Computed values

## Li12As2BiP in Imm2
B1WC results
remark: doubtful: it includes the strain energy of another functional's geometry
ΔH_mix relative to Li6AsBi (P-6m2) and Li6AsP (P-6m2): 4.840 meV per atom